Crystal  Space group  Theory  Bulk modulus K [GPa]
InGaBAl$_3$P$_6$  Cm  GFN1-xTB (tight binding)  77
Ni3Au2  R-3m  SevenNet-0 (machine-learned potential)  157
ordered In$_{0.2}$Al$_{0.8}$P$_{0.6}$As$_{0.4}$  Imm2  DFT-PBEsol  77
FeCo$_2$Ni  P4/mmm  EAM (force field)  161